Computed values

We ran r2SCAN+rVV10 on C5H10Cl4N3O2P3 in P-1 and found that its hole eff. mass (11° from a) is 6.3 m_0, its m*h (8° off [01−1]) is 14 m_0 and its m*h (12° off [011]) is 34 m_0.
We ran r2SCAN meta-GGA on LaAgGa in C2/m and found that its (ρλ)_max (worst transport axis) is 30.2 ×10⁻¹⁶ Ω m².